Computed values

ZnCd<sub>2</sub>S<sub>2</sub>Se (I-4m2), (100) surface, 4.1 Å film by DFT-PBEsol => ionization potential (IP) 5.64 eV
GaAgNBr (R3m), (11-20) surface, 10.0 Å film by DFT-PBEsol => specific surface energy 0.31 J/m^2